At the PBEsol level, Si substituting for Ga in La2Au4GaGe3 (space group P-4m2) (1 in 4) shows a density of states N(E) averaged over approximately E$_{F}$ ± 0.4 eV of 0.366 states/eV per atom.
At the HSE06 level, YbAl2Ge2 (space group P-3m1) shows a density of states N(E) averaged over approximately E$_{F}$ ± 0.2 eV of 0.110 states/eV per atom.
According to RS-DDH, a neutral O interstitial in Na2AgCl3 (space group I4/mmm) (30-atom cell) has a theoretical widest band gap in the vicinity of the Fermi level of 4.636 eV and a theoretical HOMO-LUMO gap of 4.636 eV.
At the HISS level, the (1 0 0) face of H2 I1 Na3 (space group Immm) (8.6 Å slab) (remark: doubtful: it includes the strain energy of another functional's geometry) shows a surface energy per unit area of 0.3 J m⁻².